First-principles data

With r2SCAN+rVV10, we obtain for cubic silver bromide (100) grown on 1:2 ordered perovskite barium magnesium niobate (01-11) a work per unit area to separate the interface into two free surfaces of 0.907 J m-2, a smallest cross-interface atomic separation of 2.68 Å and an interface dipole of 0.768 eV.
Calculations on palmierite-type strontium orthovanadate (01-12) grown on orthorhombic AlGaN$_2$ (100) [wurtzite (11-20)] with r2SCAN+rVV10 yield a work per unit area to separate the interface into two free surfaces of 1.38 J m-2, a smallest cross-interface atomic separation of 1.82 Å and an interface dipole of -1.32 eV.
With r2SCAN+rVV10, we obtain for cubic zinc sulfide (110) grown on rhombohedral KHoS$_2$ (10-11) a work per unit area to separate the interface into two free surfaces of 0.287 J m-2, a smallest cross-interface atomic separation of 2.40 Å and an interface dipole of 1.66 eV.
With r2SCAN+rVV10, we obtain for tin selenide (100) (Pnma) grown on zinc-blende beryllium telluride (110) a work per unit area to separate the interface into two free surfaces of 0.250 J m-2, a smallest cross-interface atomic separation of 3.52 Å and an interface dipole of 0.117 eV.
Calculations on cubic cadmium sulfide (110) grown on cubic yttrium dititanate (110) with r2SCAN+rVV10 yield a work per unit area to separate the interface into two free surfaces of 0.505 J m-2, a smallest cross-interface atomic separation of 2.22 Å and an interface dipole of 1.06 eV.
Calculations on F-43m ZnS(110) on P2/c GdTaO4(001), fit 3 with r2SCAN+rVV10 yield a work per unit area to separate the interface into two free surfaces of 0.709 J m-2, a smallest cross-interface atomic separation of 1.95 Å and an interface dipole of 0.402 eV.
Calculations on Fm-3m InTe(111) on P63mc MoN(11-20) with r2SCAN+rVV10 yield a work per unit area to separate the interface into two free surfaces of 1.77 J m-2, a smallest cross-interface atomic separation of 2.32 Å and a work function of InTe minus that of MoN of 0.0129 eV.
Calculations on MAX-phase Ti$_2$GaN (0001) grown on hexagonal aluminum nitride (11-20), fit 4 with r2SCAN+rVV10 (remark: this method failed a lab check: work of separation) yield a work per unit area to separate the interface into two free surfaces of 2.95 J m-2.